DFT results

TiSSe (P3m1)
functional: DFT (r2SCAN)
remark: doubtful: it includes the strain energy of another functional's geometry
formation energy: -1.38 eV per atom

scandium tantalate (Pmn2_1, No. 31)
functional: DFT (PBE)
electron effective mass: 0.90 electron masses

Pt3SSe4Te, 2D slab, -0.8% uniaxial strain along a shortest lattice vector
functional: PET-OMat-S (machine-learned potential)
energy relative to the unstrained cell: 0.519 meV/atom
uniaxial stress, positive in tension: -0.482 N/m

GeSbScTe4 (I-4m2, No. 119), +1.5% biaxial strain in the (001) plane
functional: DFT (PBE)
volume: 31.9 Å³ per atom